Simulation summary

When litidionite (CuKNaO10Si4) is calculated with r2SCAN+U, the quadrupole coupling size (Na) is 3.80 MHz, the highest NQR line (Na) is 1.97 MHz, the field gradient Vzz (Cu) is -15.0 ×10²¹ V/m², the field gradient's asymmetry (Cu) is 0.17, the quadrupole coupling size (Cu) is 79.5 MHz and the highest NQR line (Cu) is 40.0 MHz.